We ran DFT (PBEsol) on the (11-20) surface of delafossite PtCoO2 (5.6 Å thick) and found that its mean distance to the nearest neighbour is 1.879 Å, its distance between the film's outermost nuclei is 4.248 Å and its shortest distance between two atoms is 1.825 Å.
When a (001) thin film of NiSi (about 8 Å thick, with germanium in place of the outermost silicon) is calculated with DFT (PBE), the mean distance to the nearest neighbour is 2.297 Å, the height between the outermost atoms is 7.697 Å and the distance from a replaced site to the nearest atom of the rest of the film is 2.394 Å.
We ran DFT (PBEsol) on the (100) surface of HfTiN (Cmmm) (10.4 Å thick) and found that its mean distance to the nearest neighbour is 2.106 Å, its distance between the film's outermost nuclei is 9.447 Å and its shortest distance between two atoms is 2.002 Å.
When the (001) surface of ScAg2 (I4/mmm) (9.0 Å thick) is calculated with DFT (PBE), the mean distance to the nearest neighbour is 2.934 Å, the distance between the film's outermost nuclei is 7.614 Å and the shortest distance between two atoms is 2.917 Å.
When the (110) surface of ScHfRu2 (P4/mmm) (6.8 Å thick) is calculated with DFT (PBE), the mean distance to the nearest neighbour is 2.739 Å, the distance between the film's outermost nuclei is 4.630 Å and the shortest distance between two atoms is 2.700 Å.
When the (010) surface of GeSiO4 (Cc) (4.4 Å thick) is calculated with DFT (PBE), the mean distance to the nearest neighbour is 1.661 Å, the distance between the film's outermost nuclei is 2.338 Å and the shortest distance between two atoms is 1.611 Å.
When the (10-10) surface of TaN (P63/mmc) (12.5 Å thick) is calculated with DFT (PBEsol), the mean distance to the nearest neighbour is 2.178 Å, the distance between the film's outermost nuclei is 11.27 Å and the shortest distance between two atoms is 2.103 Å.
When the (10-10) surface of InBi (P63/mmc) (7.2 Å film) is calculated with DFT (PBEsol), the mean distance to the nearest neighbour is 3.095 Å, the distance between the film's outermost nuclei is 5.654 Å and the shortest distance between two atoms is 3.075 Å.
When the (10-10) surface of WMoSi2 (P-3m1) (5.4 Å thick) is calculated with DFT (PBEsol), the mean distance to the nearest neighbour is 2.467 Å, the distance between the film's outermost nuclei is 4.528 Å and the shortest distance between two atoms is 2.450 Å.
We ran DFT (PBE) on the (11-20) surface of PbSnSSe (R3m) (8.5 Å film) and found that its mean distance to the nearest neighbour is 2.717 Å, its distance between the film's outermost nuclei is 6.651 Å and its shortest distance between two atoms is 2.638 Å.
When the (11-20) surface of Cd2SeTe (P3m1) (4.4 Å thick) is calculated with DFT (PBEsol), the mean distance to the nearest neighbour is 2.614 Å, the distance between the film's outermost nuclei is 2.980 Å and the shortest distance between two atoms is 2.566 Å.
We ran DFT (PBEsol) on the (001) surface of FeTi2S2Se2 (C2/m) (10.5 Å thick) (remark: doubtful) and found that its mean distance to the nearest neighbour is 2.339 Å, its distance between the film's outermost nuclei is 9.981 Å and its shortest distance between two atoms is 2.280 Å.
When the (001) surface of rock-salt HfN (Fm-3m) (13.6 Å film) is calculated with DFT (PBE), the mean distance to the nearest neighbour is 2.214 Å, the distance between the film's outermost nuclei is 11.47 Å and the shortest distance between two atoms is 2.122 Å.
When the (110) surface of CaV2O6 (C2/m) (3.4 Å thick) is calculated with DFT (PBEsol), the mean distance to the nearest neighbour is 1.752 Å, the distance between the film's outermost nuclei is 2.221 Å and the shortest distance between two atoms is 1.658 Å.
When the (010) surface of TiMo (Cmmm) (18.4 Å film) is calculated with DFT (LDA), the mean distance to the nearest neighbour is 2.613 Å, the distance between the film's outermost nuclei is 16.07 Å and the shortest distance between two atoms is 2.611 Å.
We ran rev-vdW-DF2 on an ultrathin sheet of GeSb2S2Te2 (R3m) (1L nanosheet) and found that its mean distance to the nearest neighbour is 2.827 Å, its height between the outermost atoms is 10.19 Å and its lattice constant a is 4.060 Å.